Simulation summary

formula  symmetry  experiment  theory  remark  result
Pt2Tl  P63/mmc  -  r2SCAN  -  theoretical density 18.58 g/cc; decomposition energy (negative if stable) 174 meV per atom; crystal binding energy relative to isolated atoms 4.44 eV/atom; density of states at the Fermi energy 0.23 per eV per atom
K₂HgSnTe₄  I-42m, tetragonal  -  HSE06  -  calculated Eg (direct) 1.37 eV
LuPtSi  P-6m2, hexagonal  -  PBEsol  -  magnetic moment per atom 0.0 μ_B/atom
Fe3Rh  Fm-3m  Fe0.75Rh0.25 (alloy): saturation moment per atom 2.39 μB (0 K)  r2SCAN  -  highest magnetic moment on any atom 3.12 μ_B; μ0M 2.22 T; absolute DOS spin polarization at EF 36 %; energy advantage of parallel spin alignment over the best alternative arrangement 173 meV per magnetic atom
AgBi₂S₃Cl  P2₁/m, monoclinic  -  r2SCAN+rVV10  without LO-TO splitting  maximum zone-center phonon frequency (no LO-TO splitting) 301 cm^-1
TaFe₂  Fd-3m, cubic  -  r2SCAN  -  magnetic moment per atom 1.4 μ_B/atom
BaNi₂Ge  P6₃/mmc, hexagonal  -  r2SCAN  -  ΔHf -0.4 eV/atom
As₈O₁₁  P-1, triclinic  -  r2SCAN  -  magnetic moment per atom 0.0 μ_B/atom
DySCl  Pmmn, orthorhombic  -  r2SCAN+D4  -  theoretical density 4.77 g/cc; decomposition energy (negative if stable) 15 meV per atom
Mg₇HgTa₄O₁₈  P3, trigonal  -  r2SCAN+rVV10  -  ΔHf -2.9 eV/atom
β-SnSe  Cmcm  formation enthalpy -94.5 kJ/mol (β, 298 K)  rev-vdW-DF2  -  ΔHf -0.5 eV/atom
Rb₄CdP₂  R-3m, rhombohedral  -  r2SCAN+rVV10  -  theoretical density 3.09 g/cc; decomposition energy (negative if stable) -63 meV per atom; crystal binding energy relative to isolated atoms 2.11 eV/atom
IrSeBr  Pmmn  -  r2SCAN+rVV10  -  ΔHf -0.3 eV/atom
KTa(BO₃)₂  R-3, rhombohedral  -  r2SCAN  -  ΔHf -2.8 eV/atom
Rb₂SnO₂  P2₁2₁2₁, orthorhombic  -  r2SCAN+rVV10  -  ΔHf -1.6 eV/atom
CaC6  R-3m  superconducting temperature 11.5 K  isotropic Eliashberg theory in PBEsol  -  Tc (isotropic Migdal–Eliashberg) 10.3 K
NaAs  P212121  -  r2SCAN with independent particles and HSE06's gap  -  maximum theoretical power conversion efficiency (PCE) of a solar absorber layer 100 nm thick 21.1 %
PbBiAlTe4  P-3m1  -  r2SCAN+rVV10  -  ΔHf -0.3 eV/atom
RhCuBe₂  Fm-3m, cubic  -  r2SCAN  -  magnetic moment per atom 0.0 μ_B/atom
zinc metagermanate ilmenite  -  -  HSE06  -  calculated band-gap energy 4.5 eV
CaLaN2H  P63mc  -  PBEsol  -  ΔHf -1.0 eV/atom
sodium stannate  C2/m, monoclinic  -  r2SCAN, of the electrons alone, at long wavelengths  -  double refraction 0.138; RI 1.792
bismuth orthoborate  R-3c, rhombohedral  -  r2SCAN  -  ΔHf -2.0 eV/atom
SmNbO4  C2/c  -  r2SCAN, of the electrons alone, at long wavelengths  -  RI 2.110; double refraction 0.109